Pt4Si in C2/m, no. 12 by r2SCAN => E_form -0.47 eV per atom
FeNiP in P-62m, no. 189, reaction: uptake_S by the RPA on a reaction (on r²SCAN's orbitals) => energy released on reaction with solid S (RPA) 0.71 eV per S atom
ScV4Pt5 in P4/m, no. 83 by PBEsol => E_form -0.65 eV per atom
Cu2V2O7 in Fdd2 by r²SCAN+U => largest altermagnetic band splitting 0.10 eV, mean altermagnetic band splitting 0.017 eV, energy of the lowest non-altermagnetic order relative to the lowest altermagnetic order 0.5 meV per magnetic atom
Ti2GaSi in I41md, no. 109 by r2SCAN => theoretical bandgap 0.00 eV
Mn3O2Te in Ibam, no. 72 by r2SCAN => E_compound − E_competing phases 120 meV/atom
germanium disulfide (GeS2) in P3121, no. 152 by r2SCAN => mass density 3.24 g/cm³, E_compound − E_competing phases 100 meV/atom, atomization energy per atom 3.56 eV per atom; vs observed: GeS2 (orthorhombic, Fdd2): density 2.94 g/cm³ (single crystal); GeS2 (phase not stated): cohesive energy 3.63 eV per atom (heats of formation)
YTaF8 in Pc by r²SCAN+rVV10 => E_form -3.89 eV per atom
CsFeSiO4 in Pmc21, no. 26 by HSE06 => magnetization M 0.00 Bohr magnetons per atom
chalcopyrite zinc tin nitride by r²SCAN+rVV10 => E_form -0.14 eV per atom
Cs2Mn2InAsF6 in C2221 by r²SCANh => theoretical bandgap 2.74 eV
NiPd6InTe in P4/mmm, no. 123 by r2SCAN => modulus of rigidity 47 GPa, Young's modulus E 127 GPa
HfGe2N4 in Pbam, no. 55 by r2SCAN => magnetization M 0.00 Bohr magnetons per atom
Y2ZnNiSe5 in P1, no. 1 by r²SCAN+rVV10 => max. atomic moment 1.31 Bohr magnetons, magnitude of the spin polarisation P at the Fermi energy 36 %, min(E_non-FM) − EFM -23 meV per magnetic atom
CuAuSe in Pnma by r²SCAN+rVV10 => cell volume per atom 19.4 A^3/atom
Cu6ThO8 in Fm-3m, no. 225 by r2SCAN => theoretical Eg (direct) 0.68 eV
ScNiAs in P-62m, no. 189 by r²SCAN+rVV10 => modulus of rigidity 72 GPa, Young's modulus E 184 GPa
Y2MnNi3 in P-3m1 by r2SCAN => theoretical bandgap 0.00 eV
beryllium telluride (BeTe) in P42/mnm, no. 136 by r²SCAN+rVV10 => mass density 4.83 g/cm³, atomization energy per atom 3.58 eV per atom; vs observed: BeTe (F-43m): cohesive energy 661 kJ/mol (heats of formation); BeTe (zincblende, F-43m): density 5.09 g/cm³ (calculated (X-ray) density)
Cu2Ni2O5 in C2/c by r²SCAN+U => theoretical bandgap 0.27 eV
BaLa2MoO6 in P21, no. 4 by r2SCAN => modulus of rigidity 47 GPa, Young's modulus E 127 GPa
PbBi2MgO8 in Imm2 by r2SCAN => mass density 8.19 g/cm³, E_compound − E_competing phases 41 meV/atom, atomization energy per atom 3.91 eV per atom
Sr2Zn2TiN4 in Aea2, no. 41 by r2SCAN => cell volume per atom 14.2 A^3/atom
NbCo3P2 in Pmn21 by r²SCAN+rVV10 => theoretical bandgap 0.00 eV